When gaseous SnMe3(NMe2) (name: (dimethylamido)trimethyltin) is calculated with ωB97M-V//ωB97X-D3(BJ) (remark: not checked against measurements), the vertical ionization energy is 7.62 eV and the adiabatic ionization energy is 6.99 eV.
We ran ωB97M-V//ωB97X-D3(BJ) on gaseous Al(CH2Ph)Cl2 (name: (benzyl)dichloroaluminium) and found that its vertical ionization energy is 8.66 eV and its adiabatic ionization energy is 8.24 eV.
When gaseous SnClBr3 (name: tribromochlorotin) is calculated with PBE0-D3(BJ)//ωB97X-D3(BJ) (remark: not checked against measurements), the vertical ionization energy is 10.59 eV, the adiabatic ionization energy is 10.21 eV, the vertical electron affinity is 1.64 eV, the adiabatic electron affinity is 2.64 eV and the anion vertical detachment energy is 3.53 eV.
We ran ωB97M-V//ωB97X-D3(BJ) on gaseous OsCl (name: osmium monochloride) (remark: not checked against measurements; includes a large, rough spin-orbit shift) and found that its vertical ionization energy is 8.62 eV, its adiabatic ionization energy is 8.62 eV, its vertical electron affinity is 1.48 eV and its adiabatic electron affinity is 1.72 eV.
We ran r2SCAN-D4//ωB97X-D3(BJ) on gaseous AuCl(PF3) (name: chloro(trifluorophosphine)gold) (remark: not checked against measurements) and found that its vertical ionization energy is 10.28 eV, its adiabatic ionization energy is 10.17 eV, its vertical electron affinity is 0.35 eV, its adiabatic electron affinity is 1.15 eV and its anion vertical detachment energy is 3.73 eV.
When gaseous CF4 (name: carbon tetrafluoride) is calculated with B2GP-PLYP-D3(BJ)//ωB97X-D3(BJ), the vertical ionization energy is 15.97 eV.
We ran B2GP-PLYP-D3(BJ)//ωB97X-D3(BJ) on gaseous Zn(SiH3)2 (name: bis(silyl)zinc) (remark: not checked against measurements) and found that its vertical ionization energy is 8.73 eV, its adiabatic ionization energy is 8.17 eV, its adiabatic electron affinity is 0.35 eV and its anion vertical detachment energy is 1.04 eV.
When gaseous Mo(NtBu)Cl (name: (tert-butylimido)chloromolybdenum) is calculated with r2SCAN-D4//ωB97X-D3(BJ) (remark: not checked against measurements), the vertical ionization energy is 7.91 eV, the adiabatic ionization energy is 7.29 eV, the vertical electron affinity is 0.83 eV, the adiabatic electron affinity is 0.90 eV and the anion vertical detachment energy is 0.91 eV.
When gaseous RhCp(NCMe) (name: (acetonitrile)(cyclopentadienyl)rhodium) is calculated with B2GP-PLYP-D3(BJ)//ωB97X-D3(BJ) (remark: not checked against measurements), the vertical ionization energy is 5.78 eV, the adiabatic ionization energy is 5.47 eV and the adiabatic electron affinity is 0.25 eV.
We ran PBE0-D3(BJ)//ωB97X-D3(BJ) on gaseous HNiPr2 (name: diisopropylamine) and found that its vertical ionization energy is 8.23 eV and its adiabatic ionization energy is 7.54 eV.
We ran r2SCAN-D4//ωB97X-D3(BJ) on gaseous Si(nPr)F3 (name: trifluoro(propyl)silane) (remark: not checked against measurements) and found that its vertical ionization energy is 11.21 eV and its adiabatic ionization energy is 10.22 eV.
When gaseous BCl2(NHtBu) (name: (tert-butylamino)dichloroborane) is calculated with ωB97M-V//ωB97X-D3(BJ), the vertical ionization energy is 9.81 eV.
We ran ωB97M-V//ωB97X-D3(BJ) on gaseous Pt(OAc) (name: (acetato)platinum) (remark: not checked against measurements; spin-contaminated) and found that its vertical ionization energy is 8.55 eV.
When gaseous Pt(acac) (name: (acetylacetonato)platinum) is calculated with ωB97M-V//ωB97X-D3(BJ) (remark: not checked against measurements), the vertical ionization energy is 7.48 eV, the adiabatic ionization energy is 7.06 eV, the vertical electron affinity is 0.72 eV, the adiabatic electron affinity is 1.09 eV and the anion vertical detachment energy is 1.41 eV.
When gaseous CF3Br (name: bromotrifluoromethane) is calculated with PBE0-D3(BJ)//ωB97X-D3(BJ), the vertical ionization energy is 11.69 eV.
When gaseous P(OMe) (name: methoxophosphorus) is calculated with r2SCAN-D4//ωB97X-D3(BJ) (remark: not checked against measurements), the vertical ionization energy is 8.34 eV, the adiabatic ionization energy is 8.05 eV, the vertical electron affinity is 0.50 eV, the adiabatic electron affinity is 0.62 eV and the anion vertical detachment energy is 0.70 eV.